With DD-PBE0, we obtain for YBrClI (P1̄) a calculated minimum vertical band gap of 4.229 eV. Calculations on GeSeO (P3₁) with HSE06 yield a calculated minimum vertical band gap of 2.985 eV and a hole eff. mass (directional harmonic avg.) of 0.971 mₑ. With HSE06, we obtain for Zn₅Mg₃S₆Se₂ (P3m1) a calculated minimum vertical band gap of 2.834 eV. With optB88-vdW, we obtain for CaCsSbCl₆ (P312) (biaxially strained by -0.5% in the (0001) plane) a calculated minimum vertical band gap of 3.444 eV. Calculations on C3H5N3O8 (Cmc21) with GW (G0W0 from r2SCAN) yield a calculated minimum vertical band gap of 7.518 eV. Calculations on C₃H₅N₉ (P1̄) (biaxially strained by +1.5% in the (001) plane) with GW (G0W0 from HSE06) yield a calculated minimum vertical band gap of 6.977 eV. With PBEsol, we obtain for Cu₂BaO₂ (I4₁/amd) (biaxially strained by +3% in the (110) plane) a calculated minimum vertical band gap of 1.392 eV. With GW (G0W0 from HSE06), we obtain for PtSn₂HfS₈ (P3m1) ((0001) biaxial strain, ε∥ = +3.6%, ε⊥ = 0) a calculated minimum vertical band gap of 2.346 eV and a median of the energy distribution of optical transitions of 5.594 eV. Calculations on ZnBa₂O₃ (Immm) (uniaxial [100] strain of +2%, laterally clamped) with HSE06 yield a calculated minimum vertical band gap of 2.158 eV, a hole eff. mass (directional harmonic avg.) of 1.538 mₑ, a ΔE vs. the undeformed cell of 2.334 meV per atom and a σ (uniaxial, tension positive) of 2.340 GPa. With WC, we obtain for PbB2O4 (Cccm) a calculated minimum vertical band gap of 2.487 eV. Calculations on Hf₂InYO₇ (Imma) (same cell size and shape as YInIr₂O₇) with HSE06 yield a calculated minimum vertical band gap of 3.025 eV. With HSE06, we obtain for In₃NaSb₂Te₂ (P4̄m2) a calculated minimum vertical band gap of 0.867 eV. Calculations on C₁₀H₄Br₄N₂ (Cc) with HISS yield a calculated minimum vertical band gap of 4.678 eV. Calculations on UCdO4 (R-3m) (+3% biaxial strain in the (0001) plane) with DD-RSH-CAM yield a calculated minimum vertical band gap of 4.735 eV. With vdW-DF-C09, we obtain for InAlFe₃Si₃ (P1̄) (biaxially strained by -2% in the (001) plane) (remark: doubtful: the gap is so narrow that the bands may be crossed or inverted) a calculated minimum vertical band gap of 0.205 eV. With sX-LDA, we obtain for C₄H₅N₃O₂ (P1) (under 8 GPa) a calculated minimum vertical band gap of 2.435 eV.